Simulation summary

## beta-Si3N4 (space group P63/m), interstitial Na, in the growth that favours it most, with chemical potentials relative to the elements of -0.57 eV for Na
r2SCAN with HSE06 band edges results
remark: a lower state may be missing; not checked against measurements
formation energy with Fermi level at valence band top (charge +1): -2.10 eV
formation energy with Fermi level in mid gap: 0.78 eV

## trigonal tellurium, Naᵢ, in the growth that favours it most, with chemical potentials relative to the elements of -1.86 eV for Na
r2SCAN+rVV10 with HSE06 band edges + a hydrogenic model with r2SCAN's band mass results
remark: an unsure finite-size correction; a lower state may be missing; not checked against measurements
formation energy with Fermi level at valence band top (charge 0): 1.44 eV

## zinc-blende BP (space group F-43m), Ge on P's site, in the growth that favours it most, with chemical potentials relative to the elements of 0 eV for Ge and -0.7 eV for P
r2SCAN with HSE06 band edges results
remark: not checked against measurements
formation energy with Fermi level at valence band top (charge 0): 1.99 eV
formation energy with Fermi level at valence band top (charge -1): 2.24 eV
formation energy with Fermi level in mid gap: 1.26 eV

## B-Nb2O5 (space group C2/c), P on Nb's site, in the growth that favours it most, with chemical potentials relative to the elements of -1 eV for P and -2.13 eV for Nb
r2SCAN with HSE06 band edges results
remark: not checked against measurements
formation energy with Fermi level at valence band top (charge +4): -2.36 eV
formation energy with Fermi level at valence band top (charge +3): -0.65 eV
formation energy with Fermi level at valence band top (charge +2): 0.01 eV
formation energy with Fermi level at valence band top (charge 0): 2.97 eV
formation energy with Fermi level at valence band top (charge -1): 7.20 eV
formation energy with Fermi level at valence band top (charge -2): 10.83 eV

## β-Ga2O3 (space group C2/m), La on Ga's site, on the 4i site with 6 O neighbours at a mean 2.00 Å, in the growth that favours it most, with chemical potentials relative to the elements of -4.54 eV for La and -0.17 eV for Ga
r2SCAN with HSE06 band edges results
remark: not converged with the cell's size; not checked against measurements
formation energy with Fermi level at valence band top (charge 0): 2.47 eV
formation energy with Fermi level in mid gap: 2.47 eV

## diamond (carbon), Ruᵢ, in the growth that favours it most, with chemical potentials relative to the elements of 0 eV for Ru
r2SCAN with HSE06 band edges results
remark: a lower state may be missing; not checked against measurements
formation energy with Fermi level at valence band top (charge -2): 29.48 eV

## hexagonal cadmium selenide, C_Cd, in the growth that favours it most, with chemical potentials relative to the elements of 0 eV for C and -1.45 eV for Cd
r2SCAN+rVV10 with HSE06 band edges results
remark: not checked against measurements
formation energy with Fermi level at valence band top (charge +2): 3.19 eV
formation energy with Fermi level in mid gap: 4.78 eV

## ordered GeSe₀.₇₅S₀.₂₅ (space group P1̄), Cuᵢ, an ordered alloy, in the growth that favours it most, with chemical potentials relative to the elements of -0.37 eV for Cu
r2SCAN+rVV10 with HSE06 band edges results
remark: a lower state may be missing; the defect may not keep this charge in a larger cell; not checked against measurements
formation energy with Fermi level at valence band top (charge +3): 1.43 eV
formation energy with Fermi level at valence band top (charge +2): 1.14 eV

## o-hafnium oxide (space group Pca2₁), Coᵢ, in the growth that favours it most, with chemical potentials relative to the elements of 0 eV for Co
r2SCAN with HSE06 band edges results
remark: a lower state may be missing; not checked against measurements
formation energy with Fermi level at valence band top (charge +3): -4.38 eV
formation energy with Fermi level at valence band top (charge +2): -2.41 eV
formation energy with Fermi level at valence band top (charge +1): 0.18 eV
formation energy with Fermi level at valence band top (charge 0): 4.18 eV
formation energy with Fermi level at valence band top (charge -1): 9.10 eV
formation energy with Fermi level in mid gap: 3.22 eV

## zinc blende indium antimonide, Sn_Sb, in the growth that favours it most, with chemical potentials relative to the elements of 0 eV for Sn and -0.41 eV for Sb
r2SCAN+rVV10 with HSE06 band edges results
remark: an unsure finite-size correction; not checked against measurements
formation energy with Fermi level at valence band top (charge 0): 0.64 eV
formation energy with Fermi level at valence band top (charge -1): 0.71 eV
formation energy with Fermi level in mid gap: 0.53 eV

## rhombohedral germanium telluride, I_Te, in the growth that favours it most, with chemical potentials relative to the elements of -1.06 eV for I and -0.08 eV for Te
r2SCAN+rVV10 with HSE06 band edges + a hydrogenic model with r2SCAN's band mass results
remark: not checked against measurements
formation energy with Fermi level at valence band top (charge 0): 1.89 eV

## YAl₃N₄ (space group Cm), Ru_Al, an ordered alloy, on the 2a site with 4 N neighbours at a mean 1.95 Å, in the growth that favours it most, with chemical potentials relative to the elements of 0 eV for Ru and -2.23 eV for Al
r2SCAN with HSE06 band edges results
remark: the host itself is unstable; the chemical potentials are unsure; not checked against measurements
formation energy with Fermi level at valence band top (charge +2): 0.02 eV
formation energy with Fermi level at valence band top (charge +1): 1.03 eV
formation energy with Fermi level at valence band top (charge 0): 3.05 eV
formation energy with Fermi level at valence band top (charge -1): 5.74 eV
formation energy with Fermi level at valence band top (charge -2): 9.23 eV
formation energy with Fermi level at valence band top (charge -3): 13.14 eV

## diamond cubic Si (space group Fd-3m), Se on Si's site, in the growth that favours it most, with chemical potentials relative to the elements of -0.77 eV for Se and 0 eV for Si
r2SCAN with HSE06 band edges results
remark: not checked against measurements
formation energy with Fermi level at valence band top (charge +2): 0.98 eV
formation energy with Fermi level at valence band top (charge +1): 1.42 eV
formation energy with Fermi level at valence band top (charge 0): 2.27 eV
formation energy with Fermi level in mid gap: 1.99 eV

## GeAsSe (space group Pnna), Bᵢ, with the pure elements as reservoirs
HSE06 results
remark: a lower state may be missing; not checked against measurements
formation energy with Fermi level at valence band top (charge +3): 0.58 eV
formation energy with Fermi level at valence band top (charge -1): 3.99 eV

## cubic aluminum antimonide, P_Sb, in the growth that favours it most, with chemical potentials relative to the elements of -1.46 eV for P and -0.48 eV for Sb
r2SCAN+rVV10 with HSE06 band edges results
remark: the defect may not keep this charge in a larger cell; not checked against measurements
formation energy with Fermi level at valence band top (charge -1): 2.51 eV
formation energy with Fermi level at valence band top (charge -2): 4.91 eV

## 1T-HfS2 (space group P-3m1), Si on Hf's site, in the growth that favours it most, with chemical potentials relative to the elements of 0 eV for Si and -3.16 eV for Hf
r2SCAN+rVV10 with HSE06 band edges results
remark: not checked against measurements
formation energy with Fermi level at valence band top (charge +2): 1.05 eV
formation energy with Fermi level at valence band top (charge 0): 1.22 eV
formation energy with Fermi level at valence band top (charge -1): 2.78 eV
formation energy with Fermi level at valence band top (charge -2): 4.51 eV
formation energy with Fermi level in mid gap: 1.22 eV

## 4H-silicon carbide, Auᵢ, with the pure elements as reservoirs
HSE06 results
remark: a lower state may be missing; the guest may have taken a host atom's site; not checked against measurements
formation energy with Fermi level at valence band top (charge +2): 7.73 eV

## B3 aluminum arsenide, Mgᵢ, in the growth that favours it most, with chemical potentials relative to the elements of -0.49 eV for Mg
r2SCAN with HSE06 band edges results
remark: a lower state may be missing; the guest may have taken a host atom's site; not checked against measurements
formation energy with Fermi level at valence band top (charge 0): 3.05 eV

## C-type dysprosium oxide, Ga_Dy, on the 8a site with 6 O neighbours at a mean 2.28 Å, in the growth that favours it most, with chemical potentials relative to the elements of -3.89 eV for Ga and -7.83 eV for Dy
r2SCAN with HSE06 band edges results
remark: the guest's 4f shell is frozen; not checked against measurements
formation energy with Fermi level at valence band top (charge +2): 0.31 eV
formation energy with Fermi level at valence band top (charge 0): 1.36 eV
formation energy with Fermi level at valence band top (charge -1): 6.41 eV
formation energy with Fermi level at valence band top (charge -2): 10.66 eV
formation energy with Fermi level in mid gap: 1.36 eV

## ZnTe (zinc telluride) (space group F4̄3m), Ge_Te, in the growth that favours it most, with chemical potentials relative to the elements of 0 eV for Ge and -1.07 eV for Te
r2SCAN+rVV10 with HSE06 band edges results
remark: not checked against measurements
formation energy with Fermi level at valence band top (charge +1): 1.88 eV
formation energy with Fermi level at valence band top (charge 0): 2.13 eV
formation energy with Fermi level at valence band top (charge -2): 3.98 eV

## CuAu-ordered GaAlAs2 (space group P-4m2), Ru on Ga's site, an ordered alloy, in the growth that favours it most, with chemical potentials relative to the elements of -0.6 eV for Ru and -0.53 eV for Ga
r2SCAN with HSE06 band edges results
remark: not checked against measurements
formation energy with Fermi level at valence band top (charge +1): 1.73 eV
formation energy with Fermi level at valence band top (charge 0): 2.60 eV
formation energy with Fermi level at valence band top (charge -1): 3.92 eV
formation energy with Fermi level at valence band top (charge -2): 5.66 eV
formation energy with Fermi level in mid gap: 2.60 eV

## diamond-cubic germanium (space group Fd3̄m), P_Ge, in the growth that favours it most, with chemical potentials relative to the elements of -0.05 eV for P and 0 eV for Ge
r2SCAN with HSE06 band edges results
remark: an unsure finite-size correction; not checked against measurements
formation energy with Fermi level at valence band top (charge +1): 0.14 eV
formation energy with Fermi level at valence band top (charge -1): 2.15 eV
formation energy with Fermi level in mid gap: 0.52 eV

## 3R-molybdenum disulfide, In_Mo, in the growth that favours it most, with chemical potentials relative to the elements of -1.93 eV for In and -2.97 eV for Mo
r2SCAN+rVV10 with HSE06 band edges results
remark: not checked against measurements
formation energy with Fermi level at valence band top (charge +2): 4.77 eV
formation energy with Fermi level at valence band top (charge 0): 4.12 eV
formation energy with Fermi level at valence band top (charge -1): 4.59 eV
formation energy with Fermi level at valence band top (charge -2): 5.53 eV
formation energy with Fermi level at valence band top (charge -3): 6.94 eV
formation energy with Fermi level in mid gap: 3.88 eV

## α-GeSe (space group Pnma), Li on Ge's site, in the growth that favours it most, with chemical potentials relative to the elements of -2.04 eV for Li and 0 eV for Ge
r2SCAN+rVV10 with HSE06 band edges results
remark: not checked against measurements
formation energy with Fermi level at valence band top (charge -1): 0.96 eV
formation energy with Fermi level in mid gap: 0.28 eV

## ordered Sc₀.₁₂₅Al₀.₈₇₅N (space group Cm), Ag_Sc, an ordered alloy, in the growth that favours it most, with chemical potentials relative to the elements of 0 eV for Ag and -3.33 eV for Sc
r2SCAN with HSE06 band edges + a polaron self-interaction correction results
remark: the host itself is unstable; the chemical potentials are unsure; not checked against measurements
formation energy with Fermi level at valence band top (charge -1): 6.91 eV
formation energy with Fermi level in mid gap: 4.24 eV

## trigonal yttrium oxyfluoride, Mo_Y, with the pure elements as reservoirs
HSE06 results
remark: a hybrid suits this metal reservoir poorly; not checked against measurements
formation energy with Fermi level at valence band top (charge -1): 12.24 eV
formation energy with Fermi level at valence band top (charge -2): 17.70 eV
formation energy with Fermi level at valence band top (charge -3): 24.31 eV

## alpha-quartz germanium dioxide, Bᵢ, in the growth that favours it most, with chemical potentials relative to the elements of -2.39 eV for B
r2SCAN with HSE06 band edges results
remark: a lower state may be missing; an unsure finite-size correction; not checked against measurements
formation energy with Fermi level at valence band top (charge +3): -5.85 eV

## h-boron nitride, F_N, in the growth that favours it most, with chemical potentials relative to the elements of -4.03 eV for F and -2.81 eV for N
r2SCAN+rVV10 with HSE06 band edges results
remark: not checked against measurements
formation energy with Fermi level at valence band top (charge +1): 2.99 eV
formation energy with Fermi level at valence band top (charge 0): 4.38 eV
formation energy with Fermi level at valence band top (charge -1): 9.29 eV
formation energy with Fermi level in mid gap: 4.38 eV

## 2H-molybdenum ditelluride, Sb_Te, in the growth that favours it most, with chemical potentials relative to the elements of -0.03 eV for Sb and -0.35 eV for Te
r2SCAN+rVV10 with HSE06 band edges + a hydrogenic model with r2SCAN's band mass results
remark: not checked against measurements
formation energy with Fermi level at valence band top (charge 0): 1.21 eV

## ordered Hf₀.₅Zr₀.₅O₂ (space group P1̄), Pᵢ, an ordered alloy, with the pure elements as reservoirs
HSE06 results
remark: a lower state may be missing; an unsure finite-size correction; not checked against measurements
formation energy with Fermi level at valence band top (charge +5): -10.26 eV

## WO₃ (tungsten trioxide) (space group P2₁/c), Fᵢ, in the growth that favours it most, with chemical potentials relative to the elements of -2.48 eV for F
r2SCAN with HSE06 band edges results
remark: a lower state may be missing; the guest may have taken a host atom's site; not checked against measurements
formation energy with Fermi level at valence band top (charge +3): -2.54 eV

## beta-molybdenum disilicide (space group P6₂22), N_Si, in the growth that favours it most, with chemical potentials relative to the elements of -1.87 eV for N and -0.49 eV for Si
r2SCAN with HSE06 band edges results
remark: an unsure finite-size correction; not checked against measurements
formation energy with Fermi level at valence band top (charge -1): 4.23 eV
formation energy with Fermi level at valence band top (charge -3): 4.75 eV
formation energy with Fermi level at valence band top (charge -5): 5.24 eV
formation energy with Fermi level in mid gap: 3.90 eV